DFT-r2SCAN gives tetragonal CoNi6Cu [P4/mmm, No. 123] (remark: the magnetic order is undecided) a maximum magnetic moment on an individual atom of 1.99 μ_B, a magnetic polarization J of 0.00 T, an abs((N_↑ − N_↓)/(N_↑ + N_↓)) at EF of 0.00 % and an energy change from FM to the most stable non-FM ordering of -1 meV per magnetic atom.
r2SCAN+rVV10 gives Ta5Se8 [R3m] a maximum magnetic moment on an individual atom of 0.57 μ_B and a magnetic polarization J of 0.00 T.
r2SCAN+rVV10 gives hexagonal Ti2AsSe [P63/mmc, No. 194] a maximum magnetic moment on an individual atom of 0.49 μ_B, a magnetic polarization J of 0.00 T, an abs((N_↑ − N_↓)/(N_↑ + N_↓)) at EF of 0.00 % and an energy change from FM to the most stable non-FM ordering of -6 meV per magnetic atom.
r2SCAN+U gives triclinic MnV5O12 [P1, No. 1] a maximum magnetic moment on an individual atom of 2.81 μ_B, a magnetic polarization J of 0.53 T and an energy change from FM to the most stable non-FM ordering of 6.6 meV per magnetic atom.